crystal & symmetry & functional & shear elastic modulus [GPa] & modulus of elasticity [GPa] & Poisson's ratio & density ρ [g/cm3] & bulk modulus (K) [GPa] & Ranganathan–Ostoja-Starzewski anisotropy index \\
\hline
Ti3C2Bi & P63/mmc, No. 194 & DFT (r2SCAN) & 77.2 & 196 & 0.27 & 7.48 & 141 & 0.26 \\